{"compound": "VGeO₄", "space_group": "I4₁md, tetragonal", "system": "(110) slab, 8.9 Å thick layer", "method": "CHGNet 0.3.0 (machine-learned potential)", "surface energy γ [J m⁻²]": 0.50}
{"compound": "SrTiO₃", "space_group": "R3̄, rhombohedral", "system": "(101̄1) slab, 13.3 Å thick layer", "method": "HSE06", "surface energy γ [J m⁻²]": 0.71}
{"compound": "U₃O₈", "space_group": "P6̄2m, hexagonal", "system": "(101̄0) slab, 5.9 Å thick layer", "method": "MACE-MPA-0 (machine-learned potential)", "surface energy γ [J m⁻²]": 0.69}
{"compound": "Hf₃Rh₂PdAl₃", "space_group": "P6̄2m, hexagonal", "system": "(101̄0) slab, 18.5 Å thick layer", "method": "r2SCAN", "surface energy γ [J m⁻²]": 2.26}
{"compound": "Sc₄TiN₅", "space_group": "I4/mmm, tetragonal", "system": "(110) slab, 4.4 Å thick layer", "method": "HSEsol", "remark": "doubtful: it includes the strain energy of another functional's geometry", "surface energy γ [J m⁻²]": 1.47}
{"compound": "MgHfSn₂", "space_group": "R3̄m, rhombohedral", "system": "(101̄0) slab, 3.8 Å thick layer", "method": "PBEsol", "surface energy γ [J m⁻²]": 0.98}
{"compound": "Pd8SbSe2", "space_group": "C2/m", "system": "(100) surface, 20.9 Å film", "method": "HSE06", "remark": "doubtful: it includes the strain energy of another functional's geometry", "surface energy γ [J m⁻²]": 0.49}
{"compound": "WNi₃", "space_group": "P6₃/mmc, hexagonal", "system": "(101̄0) slab, 8.7 Å thick layer", "method": "MACE-MPA-0 (machine-learned potential)", "surface energy γ [J m⁻²]": 2.17}
{"compound": "BaMnPtO₆", "space_group": "P312, trigonal", "system": "(112̄0) slab, 10.2 Å thick layer", "method": "LDA+U", "remark": "doubtful: it includes the strain energy of another functional's geometry", "surface energy γ [J m⁻²]": 1.22}
{"compound": "SrZnOTe", "space_group": "Cmc2₁, orthorhombic", "system": "(100) slab, 6.4 Å thick layer", "method": "PBEsol", "surface energy γ [J m⁻²]": 0.47}
{"compound": "Nb4SnC2S", "space_group": "P-6m2", "system": "(11-20) surface, 8.1 Å film", "method": "HISS", "remark": "doubtful: it includes the strain energy of another functional's geometry", "surface energy γ [J m⁻²]": 2.25}
{"compound": "Ti₄AuGaC₂", "space_group": "P6̄m2, hexagonal", "system": "(112̄0) slab, 7.6 Å thick layer", "method": "r2SCAN+SOC", "remark": "doubtful: it includes the strain energy of another functional's geometry", "surface energy γ [J m⁻²]": 2.29}